Simulation summary

compound & space group & case & method & remark & emission width at 0 K (electron capture at charge 0) [eV] & emission width at 0 K (hole capture at charge -1) [eV] \\
\hline
quartz (silica) & P3$_2$21, trigonal & phosphorus-on-oxygen substitution, N↑ − N↓ equivalent to 1 μB at q = 0 and 0 μB at q = -1 & DD-r2SCAN & such values missed their lab check & 0.63 & 0.63 \\